Na2MgO2 (Ibam) by DFT-r2SCAN => heat of formation -1.9 eV/atom
BaLaH2OI (P4/nmm) by r2SCAN+rVV10 => heat of formation -1.9 eV/atom
CdMo6S8 (R-3) by DFT-r2SCAN => heat of formation -0.8 eV/atom
H2MgO4Ru (P6_3/m, hexagonal) by DFT-r2SCAN => heat of formation -1.5 eV/atom
PbSe4Sr3 (I4/mmm, tetragonal) by r2SCAN+rVV10 => heat of formation -2.0 eV/atom
FeMo5O36Y18 (P-3, trigonal) by r2SCAN+U => heat of formation -3.5 eV/atom
La8Ta6SiTeO32 (P1) by r2SCANh => heat of formation -3.3 eV/atom
HfN2Sn (R3m, rhombohedral) by r2SCAN+rVV10 => heat of formation -0.8 eV/atom
betaII-Li2MnO4Si by r2SCAN+U => heat of formation -2.6 eV/atom
stannite Cu2HgSiTe4 by DFT-r2SCAN => heat of formation -0.1 eV/atom
IrPd3Sb4 (P-3m1, trigonal) by DFT-r2SCAN => heat of formation -0.4 eV/atom
GaNi4Si7 (Cm, monoclinic) by DFT-r2SCAN => heat of formation -0.3 eV/atom
CuGa2P3Sr2 (P-6m2, hexagonal) by DFT-r2SCAN => heat of formation -0.8 eV/atom
Ba4Cs5Nb4O16 (P-1, triclinic) by r2SCAN+rVV10 => heat of formation -2.7 eV/atom
B2 VRu (Pm-3m), no spin by DFT-r2SCAN => heat of formation -0.3 eV/atom
Co3Cu2Hf3Sb3Sc2Sn2 (R3m, rhombohedral) by DFT-r2SCAN => heat of formation -0.6 eV/atom
GaPo2Rb (C2/c, monoclinic) by DFT-r2SCAN => heat of formation -0.7 eV/atom
Be7CdGe7N16Si (P1, triclinic) by r2SCANh => heat of formation -0.7 eV/atom
BaIrO3 (P63cm) by DFT-r2SCAN => heat of formation -1.8 eV/atom
Al3CoIr2 (P4/mmm, tetragonal) by DFT-r2SCAN => heat of formation -0.9 eV/atom
cubic Na2O4W by DFT-HSE06 => heat of formation -2.2 eV/atom; vs measured: formation enthalpy -1541.8 kJ/mol (cubic, 298 K)
As2Ba2OPb2 (R-3m, rhombohedral) by vdW-DF3-opt2 => heat of formation -1.2 eV/atom
I2OTa (C2/m, monoclinic) by r2SCAN+rVV10 => heat of formation -1.5 eV/atom
Hf2N2Te (P63/mmc) by DFT-r2SCAN => heat of formation -1.6 eV/atom
MgBeTe2 (Pca21) by r2SCAN+rVV10 => heat of formation -0.7 eV/atom
GaLiO5Zn3 (Pna2_1, orthorhombic) by DFT-HSE06 => heat of formation -1.8 eV/atom
Cu3Ga3Ir8Sn5Ta8 (R3m, rhombohedral) by DFT-r2SCAN => heat of formation -0.5 eV/atom
Cu4LaO24Sr7V4 (P-43m, cubic) by DFT-r2SCAN => heat of formation -2.5 eV/atom
NbOsTaW (F-43m, cubic) by DFT-r2SCAN => heat of formation -0.3 eV/atom
AcTaO4 (I41/a) by DFT-r2SCAN => heat of formation -3.5 eV/atom
Fe3Sb2Ti2 (R3m, rhombohedral) by DFT-r2SCAN => heat of formation -0.2 eV/atom
Mg2FeRu3Os2Si8 (P-1) by r2SCAN+rVV10 => heat of formation -0.5 eV/atom